At the r²SCAN level, Ca1 Hf1 O7 Si2 (C2) shows a mean distance from the Hf site to its 6 nearest neighbours of 2.084 Å.

At the r²SCAN level, Hf1 O8 Sn3 (C2/m) shows a mean distance from the Hf site to its 6 nearest neighbours of 2.084 Å.

At the r2SCAN+D3(BJ) level, Hf1 Nb1 Se4 (P2/m) shows a mean distance from the Hf site to its 6 nearest neighbours of 2.650 Å.